First-principles data

Task: estimate the SCAN result for CrNbCN (R3m) (remark: doubtful).
Answer: average DOS within approximately ±0.2 eV of the Fermi level 0.176 states/eV per atom and spin polarization around the Fermi energy -91.83 %

Task: estimate the r²SCAN result for Ca3P4 (Fdd2) (remark: doubtful).
Answer: electron effective mass 0.47 m_0

Q: What does PET-OMat-S (machine-learned potential) give for Hf4SiN3 (P63/mmc)?
A: The mean atomic volume is 13.3 Å³ per atom.

Task: estimate the SCAN result for ordered LiAl0.25Ga0.75O2 (P1).
Answer: calculated smallest valence-to-conduction band gap at the same k-point 4.270 eV

Task: estimate the GGA-PBE result for DyTiFe11 (Imm2).
Answer: lattice parameter along the a axis 4.710 angstrom, b-axis length 8.423 angstrom and cell parameter along the c axis 8.501 angstrom

Task: estimate the EAM (force field) result for L11 NiCu (-2.4% biaxial strain in the (0001) plane).
Answer: mean atomic volume 10.9 Å³ per atom

Task: estimate the HSE06@PBE result for a two-dimensional crystal of sodium hexachloroniobate(V) (+1.5% biaxial strain in its plane).
Answer: calculated bandgap energy 4.01 eV

Q: What does GGA-PBEsol give for Li3Fe3TeO8 (R-3m)?
A: The lattice parameter along the a axis is 6.042 angstrom, the cell parameter along the c axis is 14.66 angstrom, the ρ is 4.771 g/cm³, the average nearest-neighbor distance is 2.026 angstrom, the minimum first-shell coordination distance d_min of Li is 2.147 angstrom and the longest Li–neighbour distance in the first coordination sphere is 2.213 angstrom.

Q: What does PET-OMat-S (machine-learned potential) give for W2PtNi (Pmmm) (+1% biaxial strain in the (001) plane) (remark: without LO-TO splitting)?
A: The maximum zone-center phonon frequency (no LO-TO splitting) is 218 cm⁻¹.

Q: What does rev-vdW-DF2 give for Li2IrZn (F-43m)?
A: The average DOS within approximately ±0.2 eV of the Fermi level is 0.317 states/eV per atom and the Fermi-surface average of vF is 5.871 10⁵ m/s.

Q: What does HSE06+D3(BJ) give for LuYN2 (P-6m2) (at 5 GPa)?
A: The calculated bandgap energy is 1.53 eV.

Q: What does GGA-PBEsol give for PbSrTi2O6 (Fm-3m) (remark: doubtful)?
A: The direction-averaged hole mass mh (harmonic mean) is 1.370 m_0.

Task: estimate the GGA-PBE result for Ge2Si5C5 (Cm) (at 3 GPa).
Answer: lattice parameter along the a axis 14.60 angstrom, b-axis length 3.250 angstrom, cell parameter along the c axis 6.624 angstrom, ρ 3.751 g/cm³, average nearest-neighbor distance 1.880 angstrom and minimum first-shell coordination distance d_min of Ge 2.018 angstrom

Task: estimate the DFT-LDA result for CuFe7C2 (P4/mmm) (-1% biaxial strain in the (001) plane) (remark: doubtful).
Answer: DOS at the Fermi level 0.579 states/eV per atom and strain-induced change in total energy 3.770 meV atom⁻¹

Task: estimate the LAK result for W3Mo2 (C2/m) (+1.6% biaxial strain in the (001) plane, other dimensions held).
Answer: average DOS within approximately ±0.2 eV of the Fermi level 0.429 states/eV per atom

Q: What does GGA-PBE give for NbMo (Pm-3m) (remark: without LO-TO splitting)?
A: The maximum zone-center phonon frequency (no LO-TO splitting) is 249 cm⁻¹.